First-principles data

[rigid-ion Morse (force field)] LiNbO3-type ZnTiO3 (R3c), (11-20) surface, 10.3 Å film: γ_surf = 1.80 J m-2
[DFT (PBEsol)] hexagonal TaSi2(0001) surface, 13.1 Å thick film: γ_surf = 2.62 J m-2
[SevenNet-0 (machine-learned potential)] MnAu4(1 1 0) surface (I4/m, No. 87), 13.7 Å thick film: γ_surf = 0.77 J m-2
[DFT (PBE)] Ga2AlPSb2(11-20) surface (P3m1, No. 156), 8.4 Å thick film (remark: doubtful: it includes the strain energy of another functional's geometry): γ_surf = 0.45 J m-2
[PET-OMat-S (machine-learned potential)] MgTe3(1 0 0) surface (P-421m, No. 113), 11.7 Å thick film (remark: doubtful: the cells may differ in a second way, such as a distortion that only some of them made, so their differences needn't come from the stated change): γ_surf = -0.08 J m-2
[PET-OMat-S (machine-learned potential)] 1T-NiTe2 (P-3m1), (10-10) surface, 6.6 Å film: γ_surf = 0.34 J m-2
[DFT (PBE)] tetra-auricupride (AuCu), (1 1 0) surface plane, 6.2 Å thick film: γ_surf = 1.11 J m-2
[PET-OMAD-S (machine-learned potential)] Ga3As2Sb (Imm2), (010) surface, 18.5 Å film: γ_surf = 0.65 J m-2
[DFT (PBE)] HfZr2N3(10-10) surface (P-3m1, No. 164), 5.5 Å thick film (remark: doubtful: it includes the strain energy of another functional's geometry): γ_surf = 2.58 J m-2
[revPBE] TaNbAsP(0 1 0) surface (Imm2, No. 44), 6.8 Å thick film (remark: doubtful: it includes the strain energy of another functional's geometry): γ_surf = 2.24 J m-2
[DFT (PBE)] Y2ScInN4(0 1 0) surface (Cm, No. 8), 5.1 Å thick film: γ_surf = 2.18 J m-2
[PBE+rVV10L] NaLaO2(1 1 0) surface (I41/amd, No. 141), 10.2 Å thick film (remark: doubtful: it includes the strain energy of another functional's geometry): γ_surf = 1.28 J m-2